Relaxed structures from a DFT study of SiMe3(NHSiMe3) adsorbed on bare TiN(111), ending in Ti

They can include metastable forms and reference structures, such as a clean host or a free molecule. Learned potentials proposed many of the starting structures, and made any amorphous part.

A slab (C6H19N58O19Si2Ti76, net moment 10.6 μB), relaxed in vdW-DF2 with the first 76 atoms held:
180
Lattice="13.3432 0 0 -6.6716 11.5556 0 0 0 32.7936" pbc="T T F"
O 1.756 0.203 5.124
O 7.023 0.811 5.124
O 12.289 1.419 5.124
O 4.214 2.027 5.124
O 9.48 2.636 5.124
O 1.405 3.243 5.124
O 6.671 3.852 5.124
O -1.405 4.46 5.124
O 3.862 5.069 5.124
O 9.13 5.676 5.124
O 1.054 6.285 5.124
O 6.321 6.893 5.124
O -1.756 7.5 5.124
O 3.511 8.109 5.124
O -4.564 8.717 5.124
O 0.702 9.326 5.124
O 5.97 9.933 5.124
O -2.107 10.542 5.124
O 3.16 11.15 5.124
Ti 3.511 0.406 6.098
Ti 8.778 1.014 6.098
Ti 0.702 1.622 6.098
Ti 5.97 2.23 6.098
Ti 11.236 2.838 6.098
Ti 3.16 3.446 6.098
Ti 8.427 4.055 6.098
Ti 0.351 4.663 6.098
Ti 5.618 5.271 6.098
Ti -2.457 5.879 6.098
Ti 2.809 6.487 6.098
Ti 8.076 7.096 6.098
Ti 0 7.703 6.098
Ti 5.267 8.312 6.098
Ti -2.809 8.92 6.098
Ti 2.458 9.529 6.098
Ti -5.618 10.136 6.098
Ti -0.352 10.745 6.098
Ti 4.916 11.353 6.098
N 0 0 7.348
N 5.268 0.609 7.348
N 10.534 1.216 7.348
N 2.458 1.824 7.348
N 7.725 2.433 7.348
N -0.352 3.041 7.348
N 4.916 3.649 7.348
N 10.183 4.257 7.348
N 2.107 4.866 7.348
N 7.373 5.473 7.348
N -0.702 6.082 7.348
N 4.564 6.69 7.348
N -3.511 7.299 7.348
N 1.756 7.906 7.348
N 7.023 8.515 7.348
N -1.054 9.123 7.348
N 4.214 9.73 7.348
N -3.862 10.339 7.348
N 1.405 10.947 7.348
Ti 1.756 0.203 8.597
Ti 7.023 0.811 8.597
Ti 12.289 1.419 8.597
Ti 4.214 2.027 8.597
Ti 9.48 2.636 8.597
Ti 1.405 3.243 8.597
Ti 6.671 3.852 8.597
Ti -1.405 4.46 8.597
Ti 3.862 5.069 8.597
Ti 9.13 5.676 8.597
Ti 1.054 6.285 8.597
Ti 6.321 6.893 8.597
Ti -1.756 7.5 8.597
Ti 3.511 8.109 8.597
Ti -4.564 8.717 8.597
Ti 0.702 9.326 8.597
Ti 5.97 9.933 8.597
Ti -2.107 10.542 8.597
Ti 3.16 11.15 8.597
N 3.511 0.407 9.861
N 8.778 1.014 9.861
N 0.703 1.623 9.861
N 5.968 2.232 9.861
N 11.238 2.839 9.861
N 3.16 3.447 9.864
N 8.427 4.056 9.861
N 0.352 4.664 9.861
N 5.617 5.271 9.861
N -2.458 5.88 9.861
N 2.809 6.487 9.861
N 8.076 7.096 9.861
N 0 7.704 9.861
N 5.267 8.312 9.861
N -2.809 8.921 9.861
N 2.458 9.529 9.861
N -5.618 10.137 9.861
N -0.352 10.746 9.861
N 4.916 11.354 9.861
Ti 0 0.001 11.128
Ti 5.267 0.609 11.128
Ti 10.534 1.218 11.131
Ti 2.46 1.829 11.136
Ti 7.725 2.435 11.129
Ti -0.352 3.043 11.129
Ti 4.912 3.65 11.136
Ti 10.183 4.259 11.13
Ti 2.108 4.864 11.138
Ti 7.374 5.475 11.129
Ti -0.701 6.084 11.132
Ti 4.565 6.692 11.128
Ti -3.512 7.3 11.129
Ti 1.755 7.908 11.13
Ti 7.023 8.516 11.131
Ti -1.053 9.124 11.132
Ti 4.213 9.733 11.131
Ti -3.863 10.341 11.129
Ti 1.405 10.95 11.13
N 1.756 0.204 12.389
N 7.023 0.811 12.389
N 12.289 1.42 12.389
N 4.212 2.03 12.398
N 9.481 2.637 12.391
N 1.407 3.246 12.396
N 6.671 3.853 12.389
N -1.404 4.462 12.388
N 3.861 5.066 12.395
N 9.129 5.678 12.39
N 1.053 6.286 12.392
N 6.321 6.894 12.389
N -1.756 7.502 12.391
N 3.511 8.111 12.389
N -4.565 8.718 12.391
N 0.702 9.326 12.392
N 5.969 9.935 12.392
N -2.107 10.542 12.389
N 3.16 11.151 12.392
Ti 3.514 0.399 13.52
Ti 8.78 1.014 13.524
Ti 0.697 1.621 13.518
Ti 5.976 2.226 13.519
Ti 11.24 2.84 13.524
Ti 8.428 4.054 13.523
Ti 0.347 4.662 13.526
Ti 5.622 5.276 13.519
Ti -2.458 5.878 13.522
Ti 2.812 6.493 13.519
Ti 8.078 7.095 13.524
Ti 0.001 7.703 13.531
Ti 5.267 8.31 13.525
Ti -2.809 8.919 13.523
Ti 2.459 9.528 13.524
Ti -5.617 10.138 13.524
Ti -0.351 10.746 13.524
Ti 4.917 11.353 13.524
Ti 3.161 3.446 13.559
H 3.202 3.944 15.986
H -0.439 7.354 16.485
H 2.7 2.412 16.755
H -2.313 4.848 16.838
C 3.213 3.362 16.924
H 4.258 3.148 17.164
H 0.326 3.873 17.195
H 3.148 6.627 17.42
C -0.326 7.432 17.573
N 0.684 4.599 17.811
H 0.663 7.854 17.773
C -2.234 5.019 17.917
H -1.076 8.146 17.93
H -3.039 5.706 18.197
Si 2.366 4.402 18.269
H 10.925 4.064 18.418
Si -0.544 5.728 18.377
C 3.2 6.097 18.376
H 4.257 5.989 18.641
H 2.739 6.735 19.136
H 2.102 2.514 19.892
C 2.564 3.506 19.926
H 3.62 3.376 20.182
C -0.407 5.944 20.255
H 0.568 6.343 20.551
H -1.166 6.644 20.617
H 2.09 4.063 20.738
H -0.55 4.994 20.776

A slab (C6H19N58O19Si2Ti76, net moment 0.8 μB), relaxed in rev-vdW-DF2 with the first 76 atoms held:
180
Lattice="13.0385 0 0 -6.5193 11.2917 0 0 0 32.0448" pbc="T T F"
O 1.715 0.198 5.007
O 6.863 0.792 5.007
O 12.009 1.387 5.007
O 4.118 1.981 5.007
O 9.264 2.576 5.007
O 1.373 3.169 5.007
O 6.519 3.764 5.007
O -1.373 4.358 5.007
O 3.774 4.953 5.007
O 8.921 5.547 5.007
O 1.029 6.142 5.007
O 6.177 6.735 5.007
O -1.715 7.329 5.007
O 3.431 7.924 5.007
O -4.46 8.518 5.007
O 0.686 9.113 5.007
O 5.833 9.707 5.007
O -2.059 10.301 5.007
O 3.088 10.895 5.007
Ti 3.431 0.397 5.958
Ti 8.578 0.99 5.958
Ti 0.686 1.585 5.958
Ti 5.833 2.179 5.958
Ti 10.979 2.773 5.958
Ti 3.088 3.368 5.958
Ti 8.234 3.962 5.958
Ti 0.344 4.556 5.958
Ti 5.49 5.15 5.958
Ti -2.401 5.745 5.958
Ti 2.745 6.339 5.958
Ti 7.892 6.934 5.958
Ti 0 7.527 5.958
Ti 5.147 8.122 5.958
Ti -2.745 8.716 5.958
Ti 2.401 9.311 5.958
Ti -5.49 9.905 5.958
Ti -0.344 10.5 5.958
Ti 4.804 11.094 5.958
N 0 0 7.18
N 5.147 0.595 7.18
N 10.293 1.189 7.18
N 2.401 1.782 7.18
N 7.549 2.377 7.18
N -0.344 2.971 7.18
N 4.804 3.566 7.18
N 9.951 4.16 7.18
N 2.059 4.755 7.18
N 7.205 5.348 7.18
N -0.686 5.943 7.18
N 4.46 6.537 7.18
N -3.431 7.132 7.18
N 1.715 7.726 7.18
N 6.863 8.321 7.18
N -1.029 8.915 7.18
N 4.118 9.508 7.18
N -3.774 10.103 7.18
N 1.373 10.697 7.18
Ti 1.715 0.198 8.401
Ti 6.863 0.792 8.401
Ti 12.009 1.387 8.401
Ti 4.118 1.981 8.401
Ti 9.264 2.576 8.401
Ti 1.373 3.169 8.401
Ti 6.519 3.764 8.401
Ti -1.373 4.358 8.401
Ti 3.774 4.953 8.401
Ti 8.921 5.547 8.401
Ti 1.029 6.142 8.401
Ti 6.177 6.735 8.401
Ti -1.715 7.329 8.401
Ti 3.431 7.924 8.401
Ti -4.46 8.518 8.401
Ti 0.686 9.113 8.401
Ti 5.833 9.707 8.401
Ti -2.059 10.301 8.401
Ti 3.088 10.895 8.401
N 8.562 0.989 9.638
N 0.687 1.585 9.644
N 5.826 2.172 9.646
N 10.969 2.776 9.634
N 3.093 3.353 9.646
N 8.235 3.972 9.628
N 0.35 4.55 9.639
N 5.494 5.146 9.638
N -2.397 5.753 9.64
N 2.754 6.327 9.63
N 7.898 6.948 9.635
N 0.004 7.527 9.641
N 5.151 8.124 9.628
N -2.739 8.728 9.643
N 2.394 9.307 9.634
N -5.495 9.913 9.634
N -0.347 10.499 9.646
N 4.797 11.1 9.637
N 3.435 0.397 9.654
Ti 13.03 0.007 10.881
Ti 5.136 0.599 10.908
Ti 10.265 1.196 10.864
Ti 2.405 1.76 10.9
Ti 7.55 2.396 10.865
Ti -0.366 2.976 10.868
Ti 4.808 3.559 10.872
Ti 9.941 4.176 10.869
Ti 2.072 4.744 10.873
Ti 7.22 5.373 10.866
Ti -0.67 5.935 10.867
Ti 4.471 6.542 10.866
Ti -3.419 7.152 10.879
Ti 1.737 7.702 10.866
Ti 6.856 8.337 10.874
Ti -1.02 8.909 10.884
Ti 4.111 9.504 10.86
Ti -3.79 10.106 10.881
Ti 1.368 10.693 10.875
N 1.38 3.152 12.05
N 1.712 0.206 12.133
N 6.848 0.789 12.054
N 11.973 1.392 12.091
N 4.122 1.968 12.142
N 9.214 2.565 12.089
N 6.521 3.781 12.09
N -1.363 4.364 12.118
N 3.786 4.936 12.109
N 8.944 5.602 12.092
N 1.056 6.085 12.094
N 6.185 6.743 12.11
N -1.712 7.342 12.123
N 3.468 7.916 12.065
N -4.446 8.532 12.123
N 0.693 9.095 12.103
N 5.785 9.717 12.092
N -2.048 10.309 12.073
N 3.066 10.901 12.114
Ti 10.946 2.777 13.154
Ti 8.242 3.984 13.152
Ti 5.497 5.154 13.188
Ti -2.382 5.753 13.19
Ti 2.754 6.322 13.166
Ti 7.905 6.954 13.197
Ti 0.016 7.488 13.165
Ti 5.144 8.126 13.188
Ti 2.409 9.286 13.161
Ti -5.507 9.918 13.164
Ti 4.772 11.102 13.188
Ti 3.441 0.33 13.323
Ti 8.438 0.983 13.302
Ti 0.653 1.64 13.265
Ti 5.905 2.167 13.291
Ti 3.047 3.344 13.321
Ti 0.416 4.462 13.295
Ti -2.687 8.846 13.318
Ti -0.313 10.457 13.441
H -0.576 2.856 14.144
H 7.573 2.639 14.162
H 2.18 4.901 14.178
H -0.849 8.733 14.184
H -4.025 10.146 14.191
H 1.501 10.502 14.181
C 6.77 0.861 14.77
C 1.469 2.934 14.789
C -2.058 10.377 14.799
N 4.086 1.889 15.11
H 4.64 2.787 15.169
H 0.809 3.641 15.362
H 7.61 0.97 15.492
H -2.405 9.597 15.513
Si 5.212 0.509 15.628
Si 2.573 2.266 16.076
H -4.547 11.126 16.341
H 3.516 4.435 16.89
C 1.921 0.743 16.959
H 0.854 0.93 17.166
C 3.071 3.545 17.361
C 5.418 0.433 17.489
H -0.284 11.017 17.7
H 2.424 0.559 17.919
H 5.707 1.415 17.892
H 2.18 3.877 17.918
H 4.519 0.082 18.011
H 3.786 3.136 18.092

A slab (C6H19N58O19Si2Ti76), relaxed in vdW-DF2 with the first 76 atoms held:
180
Lattice="13.3432 0 0 -6.6716 11.5556 0 0 0 32.7936" pbc="T T F"
O 1.756 0.203 5.124
O 7.023 0.811 5.124
O 12.289 1.419 5.124
O 4.214 2.027 5.124
O 9.48 2.636 5.124
O 1.405 3.243 5.124
O 6.671 3.852 5.124
O -1.405 4.46 5.124
O 3.862 5.069 5.124
O 9.13 5.676 5.124
O 1.054 6.285 5.124
O 6.321 6.893 5.124
O -1.756 7.5 5.124
O 3.511 8.109 5.124
O -4.564 8.717 5.124
O 0.702 9.326 5.124
O 5.97 9.933 5.124
O -2.107 10.542 5.124
O 3.16 11.15 5.124
Ti 3.511 0.406 6.098
Ti 8.778 1.014 6.098
Ti 0.702 1.622 6.098
Ti 5.97 2.23 6.098
Ti 11.236 2.838 6.098
Ti 3.16 3.446 6.098
Ti 8.427 4.055 6.098
Ti 0.351 4.663 6.098
Ti 5.618 5.271 6.098
Ti -2.457 5.879 6.098
Ti 2.809 6.487 6.098
Ti 8.076 7.096 6.098
Ti 0 7.703 6.098
Ti 5.267 8.312 6.098
Ti -2.809 8.92 6.098
Ti 2.458 9.529 6.098
Ti -5.618 10.136 6.098
Ti -0.352 10.745 6.098
Ti 4.916 11.353 6.098
N 0 0 7.348
N 5.268 0.609 7.348
N 10.534 1.216 7.348
N 2.458 1.824 7.348
N 7.725 2.433 7.348
N -0.352 3.041 7.348
N 4.916 3.649 7.348
N 10.183 4.257 7.348
N 2.107 4.866 7.348
N 7.373 5.473 7.348
N -0.702 6.082 7.348
N 4.564 6.69 7.348
N -3.511 7.299 7.348
N 1.756 7.906 7.348
N 7.023 8.515 7.348
N -1.054 9.123 7.348
N 4.214 9.73 7.348
N -3.862 10.339 7.348
N 1.405 10.947 7.348
Ti 1.756 0.203 8.597
Ti 7.023 0.811 8.597
Ti 12.289 1.419 8.597
Ti 4.214 2.027 8.597
Ti 9.48 2.636 8.597
Ti 1.405 3.243 8.597
Ti 6.671 3.852 8.597
Ti -1.405 4.46 8.597
Ti 3.862 5.069 8.597
Ti 9.13 5.676 8.597
Ti 1.054 6.285 8.597
Ti 6.321 6.893 8.597
Ti -1.756 7.5 8.597
Ti 3.511 8.109 8.597
Ti -4.564 8.717 8.597
Ti 0.702 9.326 8.597
Ti 5.97 9.933 8.597
Ti -2.107 10.542 8.597
Ti 3.16 11.15 8.597
N 3.509 0.408 9.866
N 8.775 1.015 9.864
N 0.703 1.62 9.863
N 5.968 2.23 9.865
N 11.233 2.836 9.864
N 3.157 3.443 9.866
N 8.424 4.051 9.86
N 0.353 4.66 9.857
N 5.614 5.267 9.864
N -2.462 5.878 9.859
N 2.811 6.485 9.856
N 8.076 7.099 9.858
N 0.004 7.703 9.857
N 5.27 8.313 9.856
N -2.809 8.924 9.859
N 2.459 9.53 9.861
N -5.617 10.14 9.863
N -0.353 10.748 9.863
N 4.912 11.358 9.863
Ti 5.251 0.602 11.129
Ti 10.512 1.219 11.135
Ti 2.451 1.819 11.146
Ti 7.724 2.444 11.139
Ti -0.358 3.036 11.117
Ti 4.898 3.65 11.118
Ti 10.177 4.25 11.135
Ti 2.122 4.867 11.13
Ti 7.383 5.478 11.114
Ti -0.703 6.081 11.116
Ti 4.557 6.701 11.126
Ti -3.515 7.322 11.125
Ti 1.767 7.894 11.135
Ti 7.027 8.522 11.14
Ti -1.046 9.113 11.108
Ti 4.216 9.726 11.125
Ti -3.86 10.35 11.126
Ti 1.411 10.949 11.126
Ti 6.665 11.554 11.124
N 1.752 0.196 12.4
N 7.037 0.81 12.374
N 12.291 1.415 12.391
N 4.199 2.038 12.381
N 9.474 2.638 12.399
N 1.403 3.26 12.376
N 6.661 3.872 12.364
N -1.423 4.462 12.373
N 3.852 5.086 12.385
N 9.13 5.677 12.387
N 1.063 6.288 12.372
N 6.312 6.895 12.386
N -1.757 7.485 12.371
N 3.525 8.114 12.388
N -4.576 8.725 12.38
N 0.722 9.296 12.377
N 5.957 9.935 12.395
N -2.109 10.524 12.383
N 3.176 11.138 12.395
Ti 5.98 2.166 13.52
Ti 11.283 2.833 13.504
Ti 0.332 4.694 13.514
Ti 5.612 5.285 13.495
Ti -2.474 5.869 13.491
Ti 2.791 6.476 13.513
Ti 8.073 7.047 13.518
Ti -0.037 7.713 13.501
Ti 5.253 8.319 13.514
Ti -2.819 8.908 13.503
Ti 2.451 9.55 13.508
Ti -5.592 10.126 13.507
Ti -0.376 10.753 13.549
Ti 4.933 11.363 13.506
Ti 3.546 0.471 13.608
Ti 8.771 1.05 13.579
Ti 0.782 1.655 13.586
Ti 3.119 3.419 13.582
Ti 8.359 3.978 13.594
H -0.382 3.074 14.492
H 2.094 4.913 14.487
H 7.34 5.503 14.503
H -1.065 9.089 14.498
H -3.875 10.305 14.507
H 1.433 10.922 14.492
C 5.374 0.532 14.962
C 7.587 2.508 15.007
C 2.384 1.927 15.054
H 1.425 1.556 15.51
H 4.594 0.066 15.587
H 8.175 3.188 15.658
Si 6.262 1.711 16.115
N 4.931 2.854 16.501
Si 3.216 2.398 16.708
H 5.177 3.709 16.998
H 2.549 4.811 16.991
H 7.772 0.212 17.409
H 3.493 0.004 17.519
H 1.275 3.726 17.544
C 2.358 3.877 17.524
C 7.005 0.944 17.673
C 3.025 0.92 17.89
H 1.964 0.701 18.048
H 6.232 0.443 18.261
H 7.467 1.714 18.298
H 2.697 3.995 18.559
H 3.467 1.153 18.864
